| formula | symmetry | method | result |
|---|---|---|---|
| strontium niobium nitride (SrNb2N4) | Pnma | DFT-HSE06 | heat of formation -1.0 eV atom⁻¹ |
| magnesium cobalt manganese oxide (MgCo2MnO6) | R3 | r²SCAN+U | max. atomic moment 2.64 μ_B; μ_0M 0.00 T; energy by which FM order is favored over the best competing order -8.5 meV per magnetic atom |